DFT results

r²SCAN+rVV10 run on HNEtMe adsorbed on α-quartz SiO2(0001) with 9.7 geminal silanols per nm², molecular adsorption, coverage 0.70 nm⁻² (remark: at best metastable, as a reacted form is lower in r2SCAN+rVV10) finished: slab deformation energy = 0.54 eV, E_def(adsorbate) = 0.04 eV, interaction energy between the distorted adsorbate and distorted surface = -1.37 eV, nonlocal vdW term of the adsorption energy = -0.25 eV
r²SCAN+rVV10 run on Pt(MeCp)Me3 adsorbed on Si(100)-(2×1), with one H on each dimer atom, molecular adsorption, coverage 0.85 nm⁻² finished: slab deformation energy = 0.00 eV, E_def(adsorbate) = 0.01 eV, interaction energy between the distorted adsorbate and distorted surface = -0.51 eV, nonlocal vdW term of the adsorption energy = -0.42 eV
r²SCAN+rVV10 run on ZrCp(NMe2)3 adsorbed on fluorinated monoclinic HfO2(001), with 7.6 bridging F per nm², coverage 0.95 per nm², intact (remark: one of several forms of this termination; the surface is metastable, as it has a lower form) finished: slab deformation energy = 1.50 eV, E_def(adsorbate) = 3.32 eV, interaction energy between the distorted adsorbate and distorted surface = -7.34 eV, nonlocal vdW term of the adsorption energy = -1.20 eV
r²SCAN+rVV10 run on HfF4/β-Si3N4(0001) adsorption system with site densities of 6.0 per nm² for NH2 and 6.0 per nm² for NH, molecular adsorption, coverage 0.67 nm⁻² finished: slab deformation energy = 0.53 eV, E_def(adsorbate) = 0.99 eV, interaction energy between the distorted adsorbate and distorted surface = -3.14 eV, nonlocal vdW term of the adsorption energy = -0.30 eV, ZPE change on adsorption = 0.02 eV, highest-frequency harmonic mode of the adsorbate = 649 cm-1
r²SCAN+rVV10 run on SiH4 adsorbed on fluorinated hexagonal La2O3(0001), with 15.0 F per nm², coverage 0.83 per nm², intact (remark: one of several forms of this termination; the surface is metastable, as it has a lower form) finished: slab deformation energy = 0.01 eV, E_def(adsorbate) = 0.00 eV, interaction energy between the distorted adsorbate and distorted surface = -0.32 eV, nonlocal vdW term of the adsorption energy = -0.16 eV, ZPE change on adsorption = 0.05 eV, highest-frequency harmonic mode of the adsorbate = 2263 cm-1
r²SCAN+rVV10 run on Si2Cl6 adsorbed on bare Ge(100), with buckled dimers (p(2×2)), coverage 0.78 per nm², intact (remark: at best metastable, as a reacted form is lower in r2SCAN+rVV10) finished: slab deformation energy = 0.43 eV, E_def(adsorbate) = 2.47 eV, interaction energy between the distorted adsorbate and distorted surface = -3.59 eV, nonlocal vdW term of the adsorption energy = -0.57 eV
r²SCAN+rVV10 run on PH3 on clean monoclinic ZrO2(-111), molecular adsorption, coverage 0.75 nm⁻² finished: slab deformation energy = 0.07 eV, E_def(adsorbate) = 0.05 eV, interaction energy between the distorted adsorbate and distorted surface = -0.82 eV, nonlocal vdW term of the adsorption energy = -0.17 eV, ZPE change on adsorption = 0.07 eV, highest-frequency harmonic mode of the adsorbate = 2463 cm-1
r²SCAN+rVV10 run on SiMe3Cl adsorbed on GaN(0001), with NH2 on three in four of the top Ga atoms and NH3 on the rest, molecular adsorption, coverage 0.95 nm⁻² (remark: the slab has an unscreened polarization field) finished: slab deformation energy = 0.01 eV, E_def(adsorbate) = 0.01 eV, interaction energy between the distorted adsorbate and distorted surface = -0.46 eV, nonlocal vdW term of the adsorption energy = -0.27 eV
r²SCAN+rVV10 run on RuO4 adsorbed on bare bixbyite Y2O3(111), coverage 0.52 per nm², intact (remark: the gap nearly closes, so it's sensitive to the cell and method) finished: slab deformation energy = 0.28 eV, E_def(adsorbate) = 0.18 eV, interaction energy between the distorted adsorbate and distorted surface = -2.09 eV, nonlocal vdW term of the adsorption energy = -0.31 eV, ZPE change on adsorption = -0.01 eV, highest-frequency harmonic mode of the adsorbate = 963 cm-1
r²SCAN+rVV10 run on TaCl5 adsorbed on the clean RuAl(110) surface, molecular adsorption, coverage 1.00 nm⁻² (remark: at best metastable, as a reacted form is lower in r2SCAN+rVV10) finished: slab deformation energy = 0.77 eV, E_def(adsorbate) = 2.17 eV, interaction energy between the distorted adsorbate and distorted surface = -6.48 eV, nonlocal vdW term of the adsorption energy = -0.76 eV, ZPE change on adsorption = 0.02 eV, highest-frequency harmonic mode of the adsorbate = 337 cm-1
r²SCAN+rVV10 run on HCl adsorbed on the clean Si-Co-Si-terminated CoSi2(111) surface, molecular adsorption, coverage 0.91 nm⁻² finished: slab deformation energy = 0.00 eV, E_def(adsorbate) = 0.01 eV, interaction energy between the distorted adsorbate and distorted surface = -0.22 eV, nonlocal vdW term of the adsorption energy = -0.10 eV, ZPE change on adsorption = 0.02 eV, highest-frequency harmonic mode of the adsorbate = 2671 cm-1
r²SCAN+rVV10 run on Ru(EtCp)2 adsorbed on TiN(111), with a full layer of O in the places of the next N, and H on one O in three, molecular adsorption, coverage 0.62 nm⁻² (remark: an idealized termination) finished: slab deformation energy = 0.02 eV, E_def(adsorbate) = 0.09 eV, interaction energy between the distorted adsorbate and distorted surface = -1.28 eV, nonlocal vdW term of the adsorption energy = -0.72 eV
r²SCAN+rVV10 run on Hf(NMe2)4 adsorbed on bare amorphous InGaZnO4, coverage 0.86 per nm², intact (remark: partly dissociated, with a bond stretched by over 18%; one small patch, and a learned potential made the glass) finished: slab deformation energy = 1.84 eV, E_def(adsorbate) = 3.68 eV, interaction energy between the distorted adsorbate and distorted surface = -9.88 eV, nonlocal vdW term of the adsorption energy = -1.11 eV
r²SCAN+rVV10 run on SiMe2(NMe2)2 adsorbed on Ru(0001), with a full layer of H in fcc hollows, coverage 0.99 per nm², intact (remark: at best metastable, as a reacted form is lower in r2SCAN+rVV10) finished: slab deformation energy = 0.01 eV, E_def(adsorbate) = 0.36 eV, interaction energy between the distorted adsorbate and distorted surface = -1.09 eV, nonlocal vdW term of the adsorption energy = -0.75 eV
r²SCAN+rVV10 run on InCl3 adsorbed on amorphous Al2O3 with 7.2 OH per nm², coverage 0.90 per nm², intact (remark: one small patch, and a learned potential made the glass; the surface is metastable, as it has a lower form; a bond of the surface opens) finished: slab deformation energy = 1.45 eV, E_def(adsorbate) = 1.71 eV, interaction energy between the distorted adsorbate and distorted surface = -5.64 eV, nonlocal vdW term of the adsorption energy = -0.48 eV, ZPE change on adsorption = 0.03 eV, highest-frequency harmonic mode of the adsorbate = 353 cm-1
r²SCAN+rVV10 run on SiF4 adsorbed on bare rutile TiO2(110), coverage 0.87 per nm², intact (remark: at best metastable, as a reacted form is lower in r2SCAN+rVV10) finished: slab deformation energy = 0.03 eV, E_def(adsorbate) = 0.02 eV, interaction energy between the distorted adsorbate and distorted surface = -0.76 eV, nonlocal vdW term of the adsorption energy = -0.28 eV, ZPE change on adsorption = 0.02 eV, highest-frequency harmonic mode of the adsorbate = 1059 cm-1
r²SCAN+rVV10 run on SiMe2(NMe2)2 adsorbed on fluorinated wurtzite ZnO(10-10), with 11.9 F per nm², coverage 0.75 per nm², intact (remark: the surface is metastable, as it has a lower form; a bond of the surface opens) finished: slab deformation energy = 1.08 eV, E_def(adsorbate) = 0.50 eV, interaction energy between the distorted adsorbate and distorted surface = -3.32 eV, nonlocal vdW term of the adsorption energy = -0.54 eV
r²SCAN+rVV10 run on Hf(NEt2)4 adsorbed on bare Cu2O(111), molecular adsorption, coverage 0.81 nm⁻² finished: slab deformation energy = 0.87 eV, E_def(adsorbate) = 1.87 eV, interaction energy between the distorted adsorbate and distorted surface = -5.89 eV, nonlocal vdW term of the adsorption energy = -1.47 eV
r²SCAN+rVV10 run on adsorbed H2O2 on bare Co(0001), molecular adsorption, coverage 1.19 nm⁻² (remark: at best metastable, as a reacted form is lower in r2SCAN+rVV10) finished: slab deformation energy = 0.07 eV, E_def(adsorbate) = 0.02 eV, interaction energy between the distorted adsorbate and distorted surface = -0.76 eV, nonlocal vdW term of the adsorption energy = -0.19 eV, ZPE change on adsorption = 0.02 eV, highest-frequency harmonic mode of the adsorbate = 3654 cm-1
r²SCAN+rVV10 run on Mn2(CO)10 adsorbed on bare Cu(111), coverage 0.67 per nm², intact (remark: at best metastable, as a reacted form is lower in r2SCAN+rVV10) finished: slab deformation energy = 0.00 eV, E_def(adsorbate) = 0.01 eV, interaction energy between the distorted adsorbate and distorted surface = -0.60 eV, nonlocal vdW term of the adsorption energy = -0.52 eV
r²SCAN+rVV10 run on AlCl3/W2N(001) (clean surface, tetragonal β-Mo2N-type phase), molecular adsorption, coverage 0.68 nm⁻² (remark: the surface is metastable, as it has a lower form; at best metastable, as a reacted form is lower in r2SCAN+rVV10) finished: slab deformation energy = 0.37 eV, E_def(adsorbate) = 3.37 eV, interaction energy between the distorted adsorbate and distorted surface = -7.51 eV, nonlocal vdW term of the adsorption energy = -0.60 eV, ZPE change on adsorption = 0.01 eV, highest-frequency harmonic mode of the adsorbate = 345 cm-1
r²SCAN+rVV10 run on H2O2/c-TaN(100), clean surface, distorted, molecular adsorption, coverage 0.65 nm⁻² (remark: the thin slab distorts; the surface is metastable, as it has a lower form; at best metastable, as a reacted form is lower in r2SCAN+rVV10) finished: slab deformation energy = 0.08 eV, E_def(adsorbate) = 0.04 eV, interaction energy between the distorted adsorbate and distorted surface = -1.34 eV, nonlocal vdW term of the adsorption energy = -0.19 eV, ZPE change on adsorption = 0.05 eV, highest-frequency harmonic mode of the adsorbate = 3623 cm-1
r²SCAN+rVV10 run on O3 adsorbed on bare NiSi(010), in the setting Pnma, whose b is the shortest axis, coverage 0.89 per nm², intact (remark: the thin slab distorts; the surface is metastable, as it has a lower form; at best metastable, as a reacted form is lower in r2SCAN+rVV10) finished: slab deformation energy = 0.15 eV, E_def(adsorbate) = 1.56 eV, interaction energy between the distorted adsorbate and distorted surface = -6.95 eV, nonlocal vdW term of the adsorption energy = -0.21 eV, ZPE change on adsorption = 0.03 eV, highest-frequency harmonic mode of the adsorbate = 823 cm-1
r²SCAN+rVV10 run on GaMe3 adsorbed on hydroxylated rutile SnO2(110), with 4.7 terminal OH and 4.7 bridging OH per nm², molecular adsorption, coverage 0.78 nm⁻² finished: slab deformation energy = 0.18 eV, E_def(adsorbate) = 0.18 eV, interaction energy between the distorted adsorbate and distorted surface = -1.23 eV, nonlocal vdW term of the adsorption energy = -0.34 eV